compound & symmetry & case & method & remark & Se 3d core-level shift with respect to Se_S in the 0 charge state [eV] & initial-state component of the Se 3d XPS chemical shift, referenced to selenium substituting for sulfur in the 0 charge state [eV] & final-state screening term in ΔE$_{B}$(Se 3d) relative to Se_S(q = 0) [eV] \\
\hline
2H-MoS2 & P63/mmc & Se on S's site next to interstitial H, 2H polytype, at the measured lattice, charge +1, atom: Se with 3 Mo at 2.53 Å and 7 S at 3.08 to 3.20 Å, part of the defect & r2SCAN ΔSCF & such values missed their lab check, which had only other elements & 0.42 & 0.45 & -0.03 \\